Computed values

DFT (PBEsol) gives InNiGaF6 (P312) a Debye temperature Θ_D from the average sound velocity of 251.4 K.
SevenNet-0 (machine-learned potential) gives In6AlAs2P5 (Cm) a Debye temperature Θ_D from the average sound velocity of 273.9 K.
MACE-MPA-0 (machine-learned potential) predicts that LaBiSc2O6 (Pmn2_1) has a Debye temperature Θ_D from the average sound velocity of 456.5 K.
r2SCAN+rVV10 gives KInBiH (P3m1) a Debye temperature Θ_D from the average sound velocity of 178.8 K.
r2SCAN meta-GGA gives V11Mn (Immm) a Debye temperature Θ_D from the average sound velocity of 328.4 K.
r2SCAN meta-GGA predicts that Ca2PtO4 (Cmmm) has a Debye temperature Θ_D from the average sound velocity of 425.5 K.
r2SCAN meta-GGA gives ScPtAg2 (P4/mmm) a Debye temperature Θ_D from the average sound velocity of 201.7 K.
PET-OMat-S (machine-learned potential) gives Fe3In4 (C2/m) a Debye temperature Θ_D from the average sound velocity of 225.0 K.
HSE06 hybrid DFT gives VPdS2 (P-6m2) a Debye temperature Θ_D from the average sound velocity of 430.3 K.
r2SCAN meta-GGA gives La3Sn4Ge2 (C2/m) a Debye temperature Θ_D from the average sound velocity of 217.7 K.
r2SCAN meta-GGA gives MoFe3 (Pm-3m) (remark: doubtful) a Debye temperature Θ_D from the average sound velocity of 396.8 K.
HSE06 hybrid DFT predicts that InGaAl5Sb7 (R3m) has a Debye temperature Θ_D from the average sound velocity of 277.9 K.